Computed values

| Compound | Symmetry | Method | Result |
|---|---|---|---|
| wurtzite-derived Mg2PN3 | - | DFT-r2SCAN | principal component of the electric field gradient at the magnesium site 0.97 ×10²¹ V/m²; η of the EFG at Mg 0.74; magnitude of CQ(Mg) 4.66 MHz; Mg NQR frequency ν_NQR (highest line) 1.29 MHz; principal component of the electric field gradient at the phosphorus site -4.21 ×10²¹ V/m²; η of the EFG at P 0.81 |
| tetragonal Tl2EuP4O12 | I-4, no. 82 | DFT-r2SCAN | spacing between the uppermost valence band and the next one of like spin 0.01 eV |
| monoclinic Au6Sn2Si | P21/c, no. 14 | DFT-r2SCAN | first-neighbor distance r(Au–Si) 2.45 Å; first-neighbor distance r(Au–Sn) 2.80 Å |
| tetragonal ZrTi2Cu | P4/mmm, no. 123 | DFT-r2SCAN | principal component of the electric field gradient at the zirconium site -6.46 ×10²¹ V/m²; η of the EFG at Zr 0.00; magnitude of CQ(Zr) 27.5 MHz; Zr NQR frequency ν_NQR (highest line) 8.24 MHz; principal component of the electric field gradient at the titanium site 1.16 ×10²¹ V/m²; η of the EFG at Ti 0.00 |